First-principles data

crystal	case	functional	calculated smallest direct gap [eV]
KCuTe	(11-20)-oriented slab, about 11 Å thick (on the ordered crystal's own axes), with Cs for the outermost K	HISS	2.608